Calculated properties

## Sr2CaHf2O7 [I4mm], at 1.5 GPa
r2SCAN results
calculated band gap: 4.15 eV